First-principles data

[r2SCAN] tetragonal LaMgPdSn₂ in I-4m2, no. 119: interband contribution to ε_2 at 3 eV = 11, interband contribution to ε_2 at 5 eV = 9.1
[r2SCAN] cubic MgCuAuGa in F-43m, no. 216: formation energy = -0.2 eV/atom
[r2SCAN] rhombohedral Y₄Cu₂AgAl in R-3m, no. 166: DOS at the Fermi level = 0.65 per eV per atom
[r2SCAN+rVV10] triclinic CH₂N₄ in P1, no. 1: compression modulus = 19 GPa
[r2SCAN+U] monoclinic SrCd₂CoF₈ in P2/m, no. 10: atomic volume = 13 A^3/atom
[r2SCAN+rVV10 shifted to the HSE06 gap] tetragonal C₁₄H₂₄FeKN₈ in I4/m, no. 87: direct absorption onset at α = 1 μm⁻¹ = 4.74 eV, computed onset energy in excess of the band gap E_g = 1.61 eV, direct absorption onset at α = 10 μm⁻¹ = 4.79 eV, α_direct at λ = 589 nm = 0.00 per μm, maximum theoretical PV efficiency for a 0.5-micrometer-thick absorber (direct absorption only) = 0.1 %
[r2SCAN] Ti2Nb6Sn in C2/m: titanium 3d occupation number per atom = 2.8, occupied Ti 3d band center relative to the Fermi level = -1.28 eV, niobium 4d occupation number per atom = 4.3, occupied Nb 4d band center relative to the Fermi level = -1.71 eV, tin 5s occupation number per atom = 1.3, occupied Sn 5s band center relative to the Fermi level = -8.34 eV
[r2SCAN] orthorhombic Pd₃Ag₄Au₄ in Amm2, no. 38: atomic volume = 18 A^3/atom
[r2SCAN+rVV10] SrC18 in P-62m: bare Drude plasma energy = 4.19 eV, smallest eigenvalue of the unscreened plasma frequency tensor = 0.14 eV, lowest volume plasmon energy E_p = 6.70 eV, negative of the ratio of the real to the imaginary part of the permittivity at 633 nm = 0.38, percentage of solar radiation absorbed by an opaque slab = 51 %, T_vis of a 10 nm film = 78 %
[r2SCAN] CaW2Si2C in P4/mmm: tungsten 5d occupation number per atom = 5.1, occupied W 5d band center relative to the Fermi level = -3.40 eV, silicon 3p occupation number per atom = 3.1, occupied Si 3p band center relative to the Fermi level = -3.73 eV, carbon 2p occupation number per atom = 3.3, occupied C 2p band center relative to the Fermi level = -4.68 eV
[r2SCAN + SOC] triclinic Cs₂TiTe₂Se in P-1, no. 2: SOC-corrected r2SCAN band gap = 0.99 eV
[r2SCAN] tetragonal WFeCo₂ in P4/mmm, no. 123: formation energy = 0.2 eV/atom
[r2SCAN] ZrIn5 in P4/mmm: width of the hyperbolic frequency range = 0.00 eV, average interband dielectric loss factor ε″ over the 800–2500 nm band = 73
[r2SCAN] Ti2PtGe2 in C2/m: average interband dielectric loss factor ε″ over the 800–2500 nm band = 38
[r2SCAN] orthorhombic La₂PdSn₄ in Amm2, no. 38: second-order elastic constant C44 = 37.2 GPa, second-order elastic constant C55 = 40.6 GPa, second-order elastic constant C66 = 40.2 GPa
[HSE06] monoclinic Cs₄RbReO₆ in C2/m, no. 12: computed minimum direct band gap = 3.63 eV, computed E_g^SOC = 3.52 eV, computed smallest same-k valence-to-conduction gap with SOC = 3.60 eV